formula & space group & case & functional & remark & result \\
\hline
monoclinic HfO2 & P2_1/c & N substitutional on O neighboring a N substitutional on O, 3-fold Hf-coordinated O site (mean distance 2.08 Å) and 3-fold Hf-coordinated O site (mean distance 2.08 Å), total magnetic moment 2 μB for q = +2 and 1 μB for q = +1 & HISS & the spin is unsure; such barriers missed their lab check, and real ones can be far lower & classical capture barrier from the configuration-coordinate curves (electron capture at charge +2) 1.06 eV; Marcus capture barrier (electron capture at charge +2) 0.81 eV \\
a-SiO2 slab carrying 1.4 free OH per nm² of surface & - & etch step (*O)Si(OH)3 + H2O(g) → *OH + Si(OH)4(g) (H2O breaking the last Si-O back bond; once the site has reacted with 2 H2O), at the silicon atom originally bound to oxygen at 1.61, 1.63, 1.63 and 1.63 Å, with the 1.63 Å bond being cleaved, 1.45 nm² slab model & transition-state theory on RPBE//r²SCAN+rVV10 & r2SCAN+rVV10 missed its lab check on barriers; one patch of a glass that a learned potential made; one site of one small amorphous model; the reference surface relaxed to a lower form; the surface is metastable, as it has a lower form & log10 of the rate of crossing the barrier in s⁻¹ (from the gas at 1 Torr, per free site, 25 °C) -21.7; log10 of the rate of crossing the barrier in s⁻¹ (from the gas at 1 Torr, per free site, 250 °C) -11.8; log10 of the rate of crossing the barrier in s⁻¹ (from the gas at 1 Torr, per free site, 600 °C) -6.4; log10 of the rate constant of crossing the barrier in s⁻¹ (from the adsorbed state, 25 °C) -16.5; log10 of the rate constant of crossing the barrier in s⁻¹ (from the adsorbed state, 250 °C) -4.4; log10 of the rate constant of crossing the barrier in s⁻¹ (from the adsorbed state, 600 °C) 2.0 \\
ring-opening step cyclo[CCHCHCHCH]* → CHCHCHCCH* on Co/Si-terminated CoSi2(110) & - & - & optB88-vdW//rev-vdW-DF2 & not checked against measurements & reaction energy (each species adsorbed separately) -0.43 eV \\
C2H5* → C2H4* + H* on Al/Ru-terminated RuAl(110) & - & - & harmonic transition-state theory on RPBE//rev-vdW-DF2 & - & log10 of the forward rate constant in s⁻¹ (200 °C) 12.6; log10 of the forward rate constant in s⁻¹ (300 °C) 12.7; log10 of the forward rate constant in s⁻¹ (400 °C) 12.8; log10 of the backward rate constant in s⁻¹ (300 °C, per site at unit coverages) 8.1 \\
a-InGaZnO4 (cooling rate 270 K/ps) & - & O atom (neighbours Zn at 1.96 Å (which has 4 O), In at 2.10 Å (6 O), Zn at 2.14 Å (4 O), In at 2.20 Å (6 O)), sample 6, generated by quenching, no defect introduced, smeared by 1 eV, energy axis anchored to the peak position measured for ZnO & r²SCAN with a full core hole & such values missed their lab check; a learned potential made the glass & onset of the O K-edge absorption (where the cross-section reaches 0.25 Mb) 531.92 eV; centroid of the O K-edge absorption (over 528 to 548 eV) 538.24 eV; peak energy of the O K-edge absorption (1st of 2 peaks) 534.1 eV; peak energy of the O K-edge absorption (2nd of 2 peaks) 537.7 eV \\
c-In2O3 & - & C substitutional on O neighboring a Mo substitutional on In, net charge +3, on the indium lattice site with 6 In–O bonds of 2.18 Å & r2SCAN & - & Bader charge of O (mean over 2 atoms 3.3 Å from the defect's centre) -1.26 e; Bader charge of O (mean over 2 atoms 3.4 Å from the defect's centre) -1.26 e; Bader charge of O (one atom 3.5 Å from the defect's centre) -1.26 e; Bader charge of In (one atom 3.5 Å from the defect's centre) 1.92 e; Bader charge of In (one atom 4.1 Å from the defect's centre) 1.92 e; Bader charge of O (one atom 4.6 Å from the defect's centre) -1.27 e \\
GeH2(SiH3)-H cluster modelling SiGe, with its Ge-H bond oxidized by H2O2 + HCl in aqueous solution & - & 3 additional explicit water molecules, 1 M preassociated etchant, single-step oxidation & LC-ωPBE-D3(BJ)/SMD//B3LYP-D4 & this method missed its lab check; the change with temperature is unreliable; B3LYP-D4 and ωB97M-V disagree, so the saddle may be misplaced; ωB97M-V's barriers for Ge and SiGe are far above those from measured etch rates & log10 of the Eyring rate per bond in s⁻¹ (80 °C, 1 mol/L of preassociated etchant) -10.5 \\
WC & P-6m2 & interstitial Br, energetically most favorable site, gaseous Br2 as the Br reservoir & PBEsol on rescaled r²SCAN geometries & not checked against measurements; the small cell strains the interstitial, raising its energy & solution energy (without zero-point energy) 10.30 eV; solution energy (with zero-point energy from r2SCAN) 10.35 eV \\